DFT results

Within ωB97M-V//ωB97X-D3(BJ), the gas-phase dissociative ionization e⁻ + Hf(OiPr) → Hf⁺ + OiPr + 2 e⁻ (remark: not checked against measurements; spin-contaminated; an atom's spin-orbit lowering may be too small) is found to have a thermochemical threshold Eth(0 K) of 11.71 eV.
the gas-phase dissociative ionization e⁻ + LaH(vinyl)2 → La(vinyl)2 + H⁺ + 2 e⁻ was studied in ωB97M-V//ωB97X-D3(BJ) (remark: not checked against measurements), where its thermochemical threshold Eth(0 K) equals 16.53 eV.
the ionizing electron–Hf(NH₃) collision yielding NH₃⁺ + Hf + 2e in the gas phase was studied in PBE0-D3(BJ)//ωB97X-D3(BJ) (remark: not checked against measurements; an atom's spin-orbit lowering may be too small), where its thermochemical threshold Eth(0 K) equals 10.68 eV.
Within ωB97M-V//ωB97X-D3(BJ), gas-phase dissociative attachment (e + SiCl₂(OH₂) → Cl + SiCl(OH₂)⁻, anion made up of weakly associated fragments) (remark: not checked against measurements) is found to have a thermochemical threshold Eth(0 K) of 3.51 eV.
the gas-phase dissociative electron attachment e⁻ + MoF2(OH) → MoF2 + OH⁻ was studied in r²SCAN-D4//ωB97X-D3(BJ) (remark: not checked against measurements), where its thermochemical threshold Eth(0 K) equals 2.79 eV.
the production of SiH₃⁻ plus SnH₂ by dissociative attachment of a free electron to vapor-phase SnH₂(SiH₃) was studied in B2GP-PLYP-D3(BJ)//ωB97X-D3(BJ) (remark: not checked against measurements), where its thermochemical threshold Eth(0 K) equals 0.50 eV.
Within PBE0-D3(BJ)//ωB97X-D3(BJ), the gas-phase dissociative ionization e⁻ + AsH(NHMe)2 → As(NHMe)2⁺ + H + 2 e⁻ (remark: not checked against measurements) is found to have a thermochemical threshold Eth(0 K) of 8.72 eV.
the gas-phase dissociative ionization e⁻ + GaMe(NCO) → GaMe + NCO⁺ + 2 e⁻ was studied in ωB97M-V//ωB97X-D3(BJ) (remark: not checked against measurements), where its thermochemical threshold Eth(0 K) equals 14.47 eV.
Within PBE0-D3(BJ)//ωB97X-D3(BJ), the gas-phase ion-pair formation e⁻ + HfCpMe → HfMe⁺ + Cp⁻ + e⁻ (remark: not checked against measurements) is found to have a thermochemical threshold Eth(0 K) of 8.99 eV.
Cl-atom loss on electron ionization of gaseous TiClI (products: TiI⁺ + Cl + 2 e⁻) was studied in B2GP-PLYP-D3(BJ)//ωB97X-D3(BJ) (remark: not checked against measurements), where its thermochemical threshold Eth(0 K) equals 11.80 eV.
Within B2GP-PLYP-D3(BJ)//ωB97X-D3(BJ), the gas-phase dissociative ionization e⁻ + ReF2 → ReF⁺ + F + 2 e⁻ (remark: not checked against measurements) is found to have a thermochemical threshold Eth(0 K) of 13.57 eV.
the gas-phase dissociative ionization e⁻ + ZnCl(hmds) → ZnCl⁺ + hmds + 2 e⁻ (hmds: bis(trimethylsilyl)amido) was studied in PBE0-D3(BJ)//ωB97X-D3(BJ) (remark: not checked against measurements), where its thermochemical threshold Eth(0 K) equals 12.76 eV.